Calculated properties

Crystal & Space group & System & Method & Remark & Surface energy γ [J/m^2] \\
\hline
MgCdZnSe3 & P3m1 & (11-20) surface, 8.3 Å film & PET-OMAD-S (machine-learned potential) & - & 0.4 \\
MnZnF4 & P21/c & (010) surface, 7.2 Å film & HSE06 hybrid DFT & not the ground state & 0.5 \\